optB88-vdW//rev-vdW-DF2 predicts that the reaction CH3C(C)CHC(CH)CH3* → CH3C(C)CHC(C)CH3* + H* on Ru(0001) (remark: not checked against measurements) has a surface reaction energy ΔE, each adsorbate in its own cell of -0.39 eV.
optB88-vdW//rev-vdW-DF2 gives Si(CH₃)₂(ads) → SiCH₃(ads) + CH₃(ads) on W(110) (remark: not checked against measurements) a surface reaction energy ΔE, each adsorbate in its own cell of -0.92 eV.
rev-vdW-DF2 predicts that the reaction MoCpCl2* → MoCpCl* + Cl* on Mo(110) (remark: this method puts whole depositions too far uphill) has a surface reaction energy ΔE, each adsorbate in its own cell of -0.79 eV.
optB88-vdW//r²SCAN+rVV10 predicts that the reaction O-H* + HfI4 → O-HfI3* + HI at a full inhibitor layer of butanethiol (bound by BuSH + OH* → C4H9S* + H2O; 3.3 per nm²), less one molecule per cell, on amorphous HfO$_{2}$ with 6.7 OH/nm² (slab cell with a surface area of 1.19 nm²) (remark: not checked against measurements; one patch of a glass that a learned potential made; the separated products may be too high) has an overall reaction energy, separated reactants to separated products of -0.62 eV.
HSE06-D3(BJ)//r²SCAN+rVV10 with a CCSD(T) cluster correction predicts that the reaction O-Sn(NMe2)3* + H → O-Sn(NMe2)2* + HNMe2 (ligand's removal by a hydrogen atom; following O-H* + Sn(NMe2)4 → O-Sn(NMe2)3* + HNMe2; the grafted Sn is bonded to one O of the surface) on α-cristobalite SiO2(101) with 4.9 single silanols per nm² (1.63 nm² cell) (remark: not checked against measurements) has a reaction energy ΔE, separated reactants → separated products of -1.49 eV, a reaction energy excluding product desorption (separated reactants to adsorbed products) of -2.41 eV and an energy needed to release the adsorbed product into the gas phase of 0.93 eV.
rev-vdW-DF2//r²SCAN+rVV10 gives the reaction Ru(tmm)(CO)3 → Ru(tmm)(CO)2* + CO (Ru(tmm)(CO)3 = tricarbonyl(trimethylenemethane)ruthenium) at a full inhibitor layer of (dimethylamino)trimethylsilane (bound by SiMe3(NMe2) + H* → SiC3H9* + C2H7N; 2.0 per nm²), less one molecule per cell, on β-Si3N4(0001) with 6.0 OH and 6.0 NH per nm² (1.50 nm² cell) (remark: not checked against measurements; the slab has a lower form) a reaction energy to the adsorbed products, relative to the separated reactants of 0.74 eV and an overall reaction energy, separated reactants to separated products of 0.86 eV.
rev-vdW-DF2 gives NH$_{3}$(a) + I(a) → NH$_{2}$(a) + HI(a) on TaSi$_{2}$(10$\bar{1}$2) (Si-terminated) (remark: not checked against measurements; the surface itself rearranges) a surface reaction energy ΔE, each adsorbate in its own cell of 0.98 eV.
optB88-vdW//rev-vdW-DF2 predicts that *AlCl₂I → *AlCl₂ + *I on Al₃Ti(110) (Al-terminated) (remark: this method puts whole depositions too far uphill) has a surface reaction energy ΔE, each adsorbate in its own cell of 0.08 eV.
r²SCAN+rVV10//rev-vdW-DF2 gives CF$_{4}$* dissociation to CF$_{3}$* + F* at the (111) surface of iridium (remark: not checked against measurements) a surface reaction energy ΔE, each adsorbate in its own cell of -0.26 eV.
RPBE//rev-vdW-DF2 gives the reaction SiH4* → SiH3* + H* on Si-terminated tetragonal MoSi2(112) precovered with 16.9 Si per nm² (1.24 nm² cell) (remark: not checked against measurements; the surface itself rearranges; the layer rearranges into a lower form than its reference; the layer has a lower arrangement that the search missed) a surface reaction energy ΔE, each adsorbate in its own cell of -1.45 eV.
r²SCAN+rVV10//rev-vdW-DF2 predicts that SiClF(ads) → SiCl(ads) + F(ads) on C54-TiSi$_{2}$(131) (Si/Ti termination, a < b < c) (remark: not checked against measurements) has a surface reaction energy ΔE, each adsorbate in its own cell of -0.20 eV.
HSE06-D3(BJ)//r²SCAN+rVV10 with a ωB97M-V cluster correction predicts that the etch step (*Si)SiF3 + F(g) → *Si• + SiF4(g) (F• breaking the last Si-Si back bond; once the site has reacted with 2 F2) on Si(100)-(2×1) passivated with one F per dimer atom (two per dimer) (A = 1.18 nm² per surface cell) (remark: not checked against measurements; its electronic state is in doubt) has an E(adsorbed products) − E(separated reactants) of -4.72 eV and an energy of the desorbed gaseous product relative to its adsorbed state of 0.38 eV.